First-principles data

At the transition-state theory on optB88-vdW//r2SCAN+rVV10 (no better than guessing on published processes) level, the initial uptake of bis(cyclopentadienyl)dihydridomolybdenum after the inhibitor bis(dimethylamino)dimethylsilane (100 Pa; a layer with a one-molecule gap in each cell wherever it stays) on bare W(110) surface versus an amorphous Si₃N₄ surface with 4.3 NH₂ per nm² and 4.3 NH per nm² (at 10 Pa precursor) (remark: r2SCAN+rVV10 missed its lab check on sticking probabilities; first steps on ideal surfaces, not a film's selectivity; one patch of a glass that a learned potential made; the slab has a lower form; this approach missed its lab check on selectivity; uptake on W(110) may be too high) shows a log10[uptake rate on W(110) / uptake rate on Si₃N₄] at 150 °C of 18.5, a log10[uptake rate on W(110) / uptake rate on Si₃N₄] at 250 °C of 16.1 and a log10[uptake rate on W(110) / uptake rate on Si₃N₄] at 350 °C of 14.3.